NiSi2 (Fm-3m, cubic), (110) biaxial strain, ε = -2.4% by LDA (remark: doubtful) => mean in-plane stress (negative in compression) -6.247 GPa
CuNbO3 (R-3c, rhombohedral), (0001) biaxial strain, ε = -1% by PBE (remark: doubtful) => mean in-plane stress (negative in compression) -3.468 GPa
PtPd2Cd (C2/m, monoclinic), (100) biaxial strain, ε = +2.25% by PET-MAD-S 1.6 (machine-learned potential) => mean in-plane stress (negative in compression) 4.204 GPa
SnSiO4 (P21), +1.6% biaxial strain in the (100) plane by rigid-ion Morse (force field) => mean in-plane stress (negative in compression) 0.303 GPa
Nb6BiSb (Pm-3, cubic), -1.5% biaxial strain parallel to (001), zero out-of-plane strain by PBEsol => mean in-plane stress (negative in compression) -7.118 GPa
ordered YTa0.5Nb0.5O4 (C2, monoclinic), (010) biaxial strain, ε = +2.4% by PBEsol => mean in-plane stress (negative in compression) 7.796 GPa
AgZn3 (P-6m2, hexagonal), +3.6% biaxial strain parallel to (0001), zero out-of-plane strain by r2SCAN => mean in-plane stress (negative in compression) 6.428 GPa
ordered Ba0.5Sr0.5TiO3 (Fm-3m, cubic), (001) biaxial strain, ε = -1.5% by LDA => mean in-plane stress (negative in compression) -6.550 GPa
Mg3Ag13 (P4mm), -3% biaxial strain in the (001) plane by PBEsol => mean in-plane stress (negative in compression) -3.341 GPa
cubic perovskite SrNbO3 (Pm-3m), +1.2% biaxial strain in the (001) plane by PBEsol => mean in-plane stress (negative in compression) 4.446 GPa
Ag3CuIn8 (C222, orthorhombic), (001) biaxial strain, ε = -3% by PBE => mean in-plane stress (negative in compression) -4.388 GPa
Ag2PdP2O7 (C2/c), -2% biaxial strain in the (010) plane by LDA (remark: doubtful: it relaxed to a cell whose proportions differ from the given one's by over 8%) => mean in-plane stress (negative in compression) -0.927 GPa
ScGeSbTe4 (I-4m2), -0.75% biaxial strain in the (001) plane by PBE => mean in-plane stress (negative in compression) -1.034 GPa
PdAuSn8 (C222, orthorhombic), (001) biaxial strain, ε = +0.75% by PBEsol => mean in-plane stress (negative in compression) 0.724 GPa
Au3Ag3Sn2 (Amm2, orthorhombic), -3.6% biaxial strain parallel to (001), zero out-of-plane strain by LDA => mean in-plane stress (negative in compression) -13.03 GPa
BaCaLuAsO6 (P4_2/mmc, tetragonal), (001) biaxial strain, ε = +2% by PBE => mean in-plane stress (negative in compression) 5.704 GPa
ordered Si0.5Ge0.5 (Cc, monoclinic), (010) biaxial strain, ε = -2% by PBEsol => mean in-plane stress (negative in compression) -3.786 GPa
ZnS (P3m1, trigonal), -3.6% biaxial strain parallel to (0001), zero out-of-plane strain by r2SCAN => mean in-plane stress (negative in compression) -7.909 GPa